1. OH adsorbed on Rh(111) precovered with 1.3 acac per nm², 1.57 nm² cell, acac: acetylacetonate: rev-vdW-DF2 (remark: this method missed its lab check on clean surfaces; the clean surface's cell may differ in width) ΔE_ads relative to the clean surface (positive = weaker adsorption) -0.14 eV
2. N atom adsorbed on Mo(110) at a (CH3)3CN precoverage of 2.9 nm⁻², simulation cell of 1.75 nm² in the surface plane: r²SCAN+rVV10//rev-vdW-DF2 (remark: the same calculation in rev-vdW-DF2 missed its lab check on clean surfaces; the clean surface's cell may differ in width) ΔE_ads relative to the clean surface (positive = weaker adsorption) -0.09 eV